Simulation summary

At the PBE+D3 level, ordered Sn$_{0.5}$Ge$_{0.25}$Si$_{0.25}$ (001) (space group C2/m, no. 12) (22.5 Å layer with hydrogen surface passivation) shows an electron affinity of 4.3 eV.
At the PBEsol level, CoAgCu$_{2}$Al$_{6}$ (11-20) (space group P3m1, no. 156) (4.1 Å thin film) shows a surface energy of 1.4 J/m².